DFT results

At the r2SCAN+rVV10 level, Pbcn-phase Hf0.5Zr0.5O2 with Al and Nb substituting 12.5% and 12.5% of the cations, respectively (0 GPa, Hf12Zr12Al4Nb4O64 quasirandom supercell, single configuration) shows an effective coordination number of Nb of 5.5, a mean bond length of Nb of 1.978 Å, an effective coordination number of O of 2.8 and a mean bond length of O of 2.044 Å.